DFT-PBEsol predicts that Ag substituting for Hg in Ca2HgSn (Fm-3m) (1 in 8) has a calculated gap between filled and empty levels of 0.000 eV.